First-principles data

compound	symmetry	case	method	lowest zone-center optical phonon frequency (negative if imaginary) [1/cm]
InAl2Sb3	P3m1	uniaxially strained by +1.5% along [1-100], zero transverse strain	PET-OMAD-S (machine-learned potential)	37.91